With r²SCAN, we obtain for Ni3La2MgSb4 (space group P-4m2, tetragonal) a density of states within about 0.4 eV of the Fermi energy of 0.353 states/eV per atom.
With r²SCAN, we obtain for Zr substituting for Ir in NbIr (space group P4/mmm) (1 in 16) a density of states within about 0.4 eV of the Fermi energy of 0.694 states/eV per atom.
With r²SCAN, we obtain for a neutral ruthenium vacancy in Co2RuTa (space group I4/mmm, tetragonal) (periodic cell with 32 atoms) a density of states within about 0.4 eV of the Fermi energy of 1.054 states/eV per atom.
With HSE12, we obtain for a substitutional silver impurity at the palladium site in GaNiPd (space group P4/nmm, tetragonal) (1/8 substitution) a density of states within about 0.4 eV of the Fermi energy of 0.301 states/eV per atom.
Calculations on a substitutional niobium impurity at the molybdenum site (site 2 of 2) in ReMo2TaSe8 (space group Pmm2, orthorhombic) (1/4 substitution) with vdW-DF-C09 yield a density of states within about 0.4 eV of the Fermi energy of 0.351 states/eV per atom, a net spin magnetic moment per cell of 0.000 μB and a maximum local spin moment of 0.000 μB.
Calculations on Al4Ni2Co3Ru3 (space group P2/m, monoclinic) with GGA-PBEsol yield a density of states within about 0.4 eV of the Fermi energy of 0.981 states/eV per atom, a spin polarisation near the Fermi level of -7.10 % and a maximum local spin moment of 0.778 μB.
Calculations on Ge substituting for Al in CaCu2AlS4 (space group I-42m) (1 in 4) with r2SCAN+D3(BJ)-ATM yield a density of states within about 0.4 eV of the Fermi energy of 0.330 states/eV per atom.
With r2SCAN+SOC, we obtain for a substitutional phosphorus impurity at the selenium site (next to 2 Cu and 2 Rh) in RhCu2Se4 (space group P2/m, monoclinic) (1/16 substitution) a density of states within about 0.4 eV of the Fermi energy of 0.388 states/eV per atom.
With HSE, we obtain for Al2Pd7Sr3 (space group C2/m, monoclinic) a density of states within about 0.4 eV of the Fermi energy of 0.309 states/eV per atom.
With SCAN, we obtain for a neutral bismuth vacancy in BiBa5As2 (space group I4/mcm, tetragonal) (periodic cell with 32 atoms) (remark: doubtful: the average over energy may be far from the value at the Fermi level itself, and can even change the other way) a density of states within about 0.4 eV of the Fermi energy of 0.554 states/eV per atom.
Calculations on a neutral Ni vacancy (site 1 of 2) in FeCoNiB3 (space group Cm) (36-atom cell) with r²SCAN yield a density of states within about 0.4 eV of the Fermi energy of 0.396 states/eV per atom, a spin polarisation near the Fermi level of -5.86 %, a net spin magnetic moment per cell of 8.79 μB and a maximum local spin moment of 1.725 μB.
With BEEF-vdW, we obtain for a neutral tungsten vacancy (3-fold site) in W2NbTaC3 (space group R3m, rhombohedral) (periodic cell with 28 atoms) a density of states within about 0.4 eV of the Fermi energy of 0.410 states/eV per atom.